Calculations on Tl₂BeSiTe₄ (I4̄2m) with r²SCAN+rVV10 yield a mh (∥ ab) of 0.41 m₀ and a hole eff. mass (c direction) of 2.2 m₀.

Calculations on SrPdF₆ (R3̄m) with r2SCAN yield a mh (∥ ab) of 4.1 m₀ and a hole eff. mass (c direction) of 12 m₀.

Calculations on Ra₃SrBi₂O₉ (P3̄m1) with r2SCAN yield a mh (∥ ab) of 2.8 m₀ and a hole eff. mass (c direction) of 3.4 m₀.

Calculations on Ba₃Sr₃PuO₈ (R3̄m) with r2SCAN yield a mh (∥ ab) of 29 m₀ and a hole eff. mass (c direction) of 6.2 m₀.